Computed values

[PBEsol + SOC] BaAu5 in P6/mmm: resistivity at 300 K (a) = 45 μΩ cm, resistivity at 300 K (c) = 16 μΩ cm